Simulation summary

CsInBr₂ in P4/mmm by HSE06 → theoretical band gap 1.96 eV
InNbO₃ in I4₁md by HSE06 → theoretical band gap 0.43 eV
SrZn(SCN)₄ in C2 by DD-r2SCANH with spin-orbit coupling → theoretical band gap 6.06 eV
Li2PdH4 in Cmce by G0W0 with spin-orbit coupling → theoretical band gap 2.10 eV